Computed values

crystal, space group, system, functional, result
Ni3 O6 Tl1, C2/m, -, DFT (PBEsol), average DOS within approximately ±0.2 eV of the Fermi level 0.708 states/eV per atom; Voigt–Reuss–Hill shear modulus 30.08 GPa; Hill Young's modulus EH 77.97 GPa; Hill-averaged Poisson ratio 0.296; vL (polycrystal) 4.136 km s⁻¹; aggregate shear-wave velocity VS 2.226 km s⁻¹
Na3AuIn2, Fd-3m, -, hybrid DFT (HSE06), average DOS within approximately ±0.4 eV of the Fermi level 0.289 states/eV per atom
Co1 Ge1 Zr1, Pnma, -, DFT (PBEsol), enthalpy of formation -0.8 eV/atom
ilmenite-type ZnGeO3, R-3, "Mn substituting for Zn (Mn_Zn), substituted fraction x = 1/8", DFT (PBEsol), substitution energy 0.4 eV
As1 La2 Te1(110) slab, P4/mmm, 6.3-Å-thick slab, AM05, average DOS within approximately ±0.2 eV of the Fermi level 0.521 states/eV per atom
Co1 Rh1 W2, I4/mmm, -, r2SCAN+rVV10, average DOS within approximately ±0.4 eV of the Fermi level 0.532 states/eV per atom
TaNbWMo, P4mm, "(110) surface, 4.5 Å film", r2SCAN+SOC, work function 4.6 eV
Ba2Ag3GaAl4, P-4m2, "Mg substituting for Ag (4-fold site), 8.33% Mg", BEEF-vdW, average DOS within approximately ±0.4 eV of the Fermi level 0.578 states/eV per atom
stannite Cu2HgSnSe4, -, "Si substituting for Sn (Si_Sn), substituted fraction x = 1/5", r2SCAN+rVV10, substitution energy -0.1 eV
Ir1 Mo1 O6, P4/mnc, -, DFT (r2SCAN), average DOS within approximately ±0.4 eV of the Fermi level 0.425 states/eV per atom
Sn2 Sr3 Zn2, Immm, -, HSEsol, average DOS within approximately ±0.4 eV of the Fermi level 0.364 states/eV per atom
P1 Si1 Te2 Y4, P2/m, -, hybrid DFT (HSE06), average DOS within approximately ±0.4 eV of the Fermi level 0.245 states/eV per atom